## orthorhombic Ni₆CuIn₃Au₂ [Pmm2]
GGA-PBEsol results
remark: doubtful: the cell and its end members may not have kept one structure
energy of mixing from Ni6CuIn5 and Ni6CuAu5 in the Pmm2 structure: -4.344 meV/atom